Computed values

* a-InZnO (In:Zn = 2:1), O atom (bonded to 4 In; 3.77 Å from the defect) at an O vacancy (charge +2; the missing O was bonded to 3 In; nearest metals In at 2.1 Å, In at 2.5 Å, In at 2.8 Å, Zn at 3.0 Å and Zn at 3.3 Å): LAK on r2SCAN geometries (remark: such values missed their lab check; a learned potential made the glass; includes a lasting rearrangement of the glass) C_Q(¹⁷O) 2.86 MHz
* a-In–Ga–Zn–O with cation ratio In:Ga:Zn = 1:4:1, O atom (neighbours Zn at 1.94 Å (which has 4 O), Zn at 1.95 Å (5 O), Ga at 1.97 Å (5 O), In at 2.50 Å (4 O); 3.4 Å from the defect) at an O vacancy holding one H (charge -1; as H on metal; the missing O was bonded to 1 In, 1 Ga and 1 Zn; nearest metals Ga at 1.5 Å, In at 1.8 Å, Zn at 2.3 Å, In at 3.4 Å and Ga at 3.6 Å): HSE06 on r2SCAN geometries (remark: such values missed their lab check; a learned potential made the glass; metals trap two of the electrons, and in HSE06 such forms are almost never as stable as charge +1) C_Q(¹⁷O) -3.18 MHz, electric-field-gradient (EFG) asymmetry η 0.66
* a-In–Ga–Zn–O with cation ratio In:Ga:Zn = 2:3:1, O atom (bonded to 2 In and 1 Ga; 3.32 Å from the defect) at an O vacancy holding two H (charge +2; as one H on metal and a hydroxyl; the missing O was bonded to 1 In and 2 Ga; nearest metals Ga at 1.9 Å, In at 2.1 Å, Ga at 2.5 Å, In at 3.1 Å and Ga at 3.5 Å): r2SCAN (remark: such values missed their lab check; a learned potential made the glass) C_Q(¹⁷O) 5.40 MHz, electric-field-gradient (EFG) asymmetry η 0.26
* amorphous Ga-Zn oxide (Ga:Zn = 2:1), O atom (bonded to 2 Ga and 1 Zn at 1.81 to 2.07 Å), defect-free, quenched sample 4: r2SCAN with semicore states (remark: such values missed their lab check; a learned potential made the glass) C_Q(¹⁷O) 5.35 MHz
* a-InZnO (In:Zn = 1:2), O atom (bonded to 2 In and 2 Zn; 3.68 Å from the defect) at interstitial H (charge -1; as a hydroxyl; nearest metals Zn at 2.2 Å, Zn at 2.4 Å, Zn at 2.5 Å, Zn at 2.5 Å and Zn at 2.6 Å): LAK on r2SCAN geometries (remark: such values missed their lab check; a learned potential made the glass; it may ionize in a larger cell; metals trap two of the electrons, and in HSE06 such forms are almost never as stable as charge +1; includes a lasting rearrangement of the glass) C_Q(¹⁷O) -1.81 MHz
* a-InZnO (In:Zn = 1:5), O atom (bonded to 1 In and 3 Zn; 3.16 Å from the defect) at an O vacancy (charge +2; the missing O was bonded to 4 Zn; nearest metals Zn at 2.1 Å, Zn at 2.4 Å, Zn at 2.5 Å, Zn at 3.1 Å and Zn at 3.2 Å): LAK on r2SCAN geometries (remark: such values missed their lab check; a learned potential made the glass; includes a lasting rearrangement of the glass) C_Q(¹⁷O) 4.45 MHz
* amorphous In-Ga-Zn oxide (In:Ga:Zn = 2:1:2), O atom (bonded to 2 In and 2 Zn at 2.02 to 2.56 Å), defect-free, quenched sample 6: LAK on r2SCAN geometries (remark: such values missed their lab check; a learned potential made the glass) C_Q(¹⁷O) 3.70 MHz
* a-InGaO (In:Ga = 1:5), O atom (bonded to 3 In and 1 Ga; 3.08 Å from the defect) at interstitial H (charge -1; as H on metal; nearest metals Ga at 1.6 Å, Ga at 1.9 Å, Ga at 2.6 Å, Ga at 2.9 Å and Ga at 3.0 Å): HSE06 on r2SCAN geometries (remark: such values missed their lab check; a learned potential made the glass; usually not the lowest form at this charge) C_Q(¹⁷O) -2.96 MHz
* a-In–Ga–Zn–O with cation ratio In:Ga:Zn = 4:2:3, O atom (bonded to 1 In and 3 Zn; 3.74 Å from the defect) at an O vacancy with one H 3.7 Å away (charge -1; as H on metal; the missing O was bonded to 1 In, 1 Ga and 2 Zn; the metals nearest to the vacant site are Zn at 1.6 Å, In at 2.0 Å, In at 2.2 Å, Zn at 2.3 Å and Ga at 3.0 Å): HSE06 on r2SCAN geometries (remark: such values missed their lab check; a learned potential made the glass; it may ionize in a larger cell; metals trap two of the electrons, and in HSE06 such forms are almost never as stable as charge +1) C_Q(¹⁷O) -3.48 MHz
* a-In–Ga–Zn–O with cation ratio In:Ga:Zn = 3:1:2, O atom (bonded to 1 In and 3 Zn; 3.23 Å from the defect) at an O vacancy with one H 4.0 Å away (charge -1; as H on metal; the missing O was bonded to 2 In and 2 Zn; the metals nearest to the vacant site are In at 1.3 Å, In at 1.7 Å, In at 2.8 Å, Zn at 3.8 Å and Ga at 3.8 Å): LAK on r2SCAN geometries (remark: such values missed their lab check; a learned potential made the glass; metals trap two of the electrons, and in HSE06 such forms are almost never as stable as charge +1) C_Q(¹⁷O) -2.46 MHz
* a-In–Ga–Zn–O with cation ratio In:Ga:Zn = 1:2:1, O atom (bonded to 2 Ga and 1 Zn; 2.35 Å from the defect) at an O vacancy with one H 3.3 Å away (charge -1; as H on metal; the missing O was bonded to 2 Ga and 1 Zn; the metals nearest to the vacant site are In at 1.5 Å, Ga at 1.8 Å, Zn at 2.1 Å, In at 3.2 Å and Ga at 3.3 Å): HSE06 on r2SCAN geometries (remark: such values missed their lab check; a learned potential made the glass; metals trap two of the electrons, and in HSE06 such forms are almost never as stable as charge +1) C_Q(¹⁷O) 5.58 MHz
* a-InGaO (In:Ga = 1:2), O atom (bonded to 1 In and 2 Ga; 2.32 Å from the defect) at interstitial H (charge -1; as a hydroxyl; nearest metals Ga at 2.5 Å, Ga at 2.6 Å, In at 2.9 Å, In at 3.1 Å and Ga at 3.3 Å): HSE06 on r2SCAN geometries (remark: such values missed their lab check; a learned potential made the glass; it may ionize in a larger cell; metals trap two of the electrons, and in HSE06 such forms are almost never as stable as charge +1) C_Q(¹⁷O) 6.55 MHz
* amorphous In-Ga-Zn oxide (In:Ga:Zn = 5:1:3), O atom (bonded to 3 In and 1 Zn; 2.75 Å from the defect) (the higher in coupling of 2 such) at an O vacancy with one H 2.5 Å away (charge -1; as H on metal; the missing O was bonded to 2 In, 1 Ga and 1 Zn; the metals nearest to the vacant site are In at 1.8 Å, In at 1.9 Å, In at 2.7 Å, In at 3.3 Å and Ga at 3.6 Å): LAK on r2SCAN geometries (remark: such values missed their lab check; a learned potential made the glass; it may ionize in a larger cell; metals trap two of the electrons, and in HSE06 such forms are almost never as stable as charge +1) C_Q(¹⁷O) 1.59 MHz
* amorphous Ga-Zn oxide (Ga:Zn = 1:5), O atom (bonded to 4 Zn; 2.99 Å from the defect) at an O vacancy (charge +2; the missing O was bonded to 4 Zn; nearest metals Zn at 2.1 Å, Zn at 2.6 Å, Zn at 2.7 Å, Zn at 2.8 Å and Zn at 3.4 Å): HSE06 on r2SCAN geometries (remark: such values missed their lab check; a learned potential made the glass; the sign means little, as η is near 1) C_Q(¹⁷O) -1.44 MHz
* amorphous In-Zn oxide (In:Zn = 5:1), O atom (bonded to 3 In at 2.07 to 2.10 Å), defect-free, quenched sample 6: LAK on r2SCAN geometries (remark: such values missed their lab check; a learned potential made the glass) C_Q(¹⁷O) 4.34 MHz
* a-In–Ga–Zn–O with cation ratio In:Ga:Zn = 10:1:1, O atom (bonded to 4 In; 2.63 Å from the defect) at interstitial H (charge -1; as a hydroxyl; nearest metals Zn at 2.5 Å, In at 2.6 Å, In at 2.8 Å, In at 2.9 Å and In at 3.3 Å): LAK on r2SCAN geometries (remark: such values missed their lab check; a learned potential made the glass; it may ionize in a larger cell; metals trap two of the electrons, and in HSE06 such forms are almost never as stable as charge +1) C_Q(¹⁷O) 2.67 MHz
* glassy Ga2O3, O atom (bonded to 2 Ga; 2.90 Å from the defect) at an O vacancy with one H 2.3 Å away (charge -1; as H on metal; the missing O was bonded to 3 Ga; the metals nearest to the vacant site are Ga at 1.0 Å, Ga at 1.7 Å, Ga at 3.0 Å, Ga at 3.5 Å and Ga at 3.6 Å): HSE06 on r2SCAN geometries (remark: such values missed their lab check; a learned potential made the glass; metals trap two of the electrons; includes a lasting rearrangement of the glass) C_Q(¹⁷O) -5.22 MHz
* amorphous In-Ga-Zn oxide (In:Ga:Zn = 4:1:1), O atom (bonded to 3 In at 2.12 to 2.20 Å), defect-free, quenched sample 5: LAK on r2SCAN geometries (remark: such values missed their lab check; a learned potential made the glass) C_Q(¹⁷O) 2.91 MHz
* glassy In2O3, O atom (bonded to 4 In; 2.83 Å from the defect) at an O vacancy holding two H (charge +2; as one H on metal and a hydroxyl; the missing O was bonded to 4 In; nearest metals In at 2.0 Å, In at 2.3 Å, In at 2.4 Å, In at 2.9 Å and In at 4.0 Å): HSE06 on r2SCAN geometries (remark: such values missed their lab check; a learned potential made the glass) C_Q(¹⁷O) -2.37 MHz
* a-InZnO (In:Zn = 1:1), O atom (bonded to 3 In and 1 Zn at 1.93 to 2.31 Å), pristine, quenched model 5: r2SCAN with semicore states (remark: such values missed their lab check; a learned potential made the glass) C_Q(¹⁷O) 2.18 MHz
* a-In–Ga–Zn–O with cation ratio In:Ga:Zn = 3:2:1, O atom (neighbours Ga at 1.81 Å (which has 4 O), Ga at 1.87 Å (4 O), Ga at 1.99 Å (5 O); 3.29 Å from the defect) at an O vacancy holding one H (charge +1; as H on metal; the missing O was bonded to 2 In and 1 Ga; nearest metals In at 1.9 Å, In at 2.1 Å, Ga at 2.7 Å, Ga at 3.1 Å and Ga at 3.4 Å): HSE06 on r2SCAN geometries (remark: such values missed their lab check; a learned potential made the glass) C_Q(¹⁷O) 5.34 MHz, electric-field-gradient (EFG) asymmetry η 0.43
* amorphous Ga-Zn oxide (Ga:Zn = 1:2), O atom (bonded to 2 Ga and 2 Zn; to 1 Ga and 2 Zn without the defect; 2.95 Å from the defect) at interstitial H (charge -1; as H on metal; nearest metals Ga at 1.5 Å, Ga at 2.6 Å, Zn at 2.9 Å, Zn at 3.0 Å and Ga at 3.1 Å): r2SCAN (remark: such values missed their lab check; a learned potential made the glass; usually not the lowest form at this charge; includes a lasting rearrangement of the glass) C_Q(¹⁷O) 3.05 MHz, electric-field-gradient (EFG) asymmetry η 0.78
* a-In–Ga–Zn–O with cation ratio In:Ga:Zn = 1:3:2, O atom (bonded to 1 In, 1 Ga and 2 Zn; 3.79 Å from the defect) at interstitial H (charge -1; as a hydroxyl; nearest metals Ga at 2.5 Å, Zn at 2.5 Å, Zn at 2.6 Å, Ga at 2.7 Å and In at 2.9 Å): LAK on r2SCAN geometries (remark: such values missed their lab check; a learned potential made the glass; metals trap two of the electrons, and in HSE06 such forms are almost never as stable as charge +1; includes a lasting rearrangement of the glass) C_Q(¹⁷O) -4.02 MHz
* a-In–Ga–Zn–O with cation ratio In:Ga:Zn = 1:1:2, O atom (bonded to 1 In and 2 Zn at 1.89 to 2.13 Å), pristine, quenched model 8: r2SCAN with semicore states (remark: such values missed their lab check; a learned potential made the glass) C_Q(¹⁷O) -2.78 MHz